Simulation summary

Task: estimate the PBEsol result for ordered Ta0.5Nb0.5C(11-20) (space group P-6m2, no. 187) (5.6 Å film) (remark: doubtful: it includes the strain energy of another functional's geometry).
Answer: E_surf 2.4 J/m2

Task: estimate the WC result for wurtzite CdTe(10-10) (15.8 Å film) (remark: doubtful: it includes the strain energy of another functional's geometry).
Answer: E_surf 0.3 J/m2

Q: What does SevenNet-0 (machine-learned potential) give for HfPdSi(001) (space group Pnma, no. 62) (11.3 Å film)?
A: The E_surf is 1.9 J/m2.

Q: What does PBEsol give for Ga2Al3P2As3(010) (space group Cm, no. 8) (4.0 Å film)?
A: The E_surf is 0.7 J/m2.

Task: estimate the PET-OMAD-S (machine-learned potential) result for TiTaSi2(11-20) (space group P-6m2, no. 187) (4.4 Å film).
Answer: E_surf 2.0 J/m2

Task: estimate the PBE result for WC-type NbN(11-20) (8.8 Å film) (remark: doubtful: it includes the strain energy of another functional's geometry).
Answer: E_surf 2.9 J/m2

Task: estimate the PBE result for zinc-blende InBi(110) (9.7 Å film).
Answer: E_surf 0.2 J/m2

Q: What does PBEsol give for TaAl(10-10) (space group R-3m, no. 166) (6.8 Å film) (remark: doubtful: it includes the strain energy of another functional's geometry)?
A: The E_surf is 2.0 J/m2.

Q: What does r2SCAN+rVV10 give for the (010) surface of GeSiO4 (space group Cmmm) (15.3 Å film) (remark: doubtful: it includes the strain energy of another functional's geometry)?
A: The E_surf is 1.6 J/m2.

Task: estimate the LDA result for hexagonal Ti3Sn(0001) (7.0 Å film) (remark: doubtful: it includes the strain energy of another functional's geometry).
Answer: E_surf 1.9 J/m2

Q: What does PBE give for the (010) surface of HfTiN (space group Cmmm) (11.3 Å film)?
A: The E_surf is 2.6 J/m2.

Q: What does PBEsol give for Sr2OS(11-20) (space group R-3m, no. 166) (5.9 Å film) (remark: doubtful: it includes the strain energy of another functional's geometry)?
A: The E_surf is 0.9 J/m2.

Q: What does LDA give for zinc-blende AlP(110) (space group F-43m, no. 216) (5.8 Å film) (remark: doubtful: it includes the strain energy of another functional's geometry)?
A: The E_surf is 1.1 J/m2.

Q: What does PBEsol give for InGaO3(11-20) (space group R3c, no. 161) (5.3 Å film)?
A: The E_surf is 1.2 J/m2.

Q: What does rigid-ion Morse (force field) give for ordered Mg0.5Zn0.5O(11-20) (space group P3m1, no. 156) (6.6 Å film)?
A: The E_surf is 1.3 J/m2.

Q: What does r2SCAN+rVV10 give for TiW2(100) (space group Fmmm, no. 69) (7.9 Å film) (remark: doubtful: it includes the strain energy of another functional's geometry)?
A: The E_surf is 3.5 J/m2.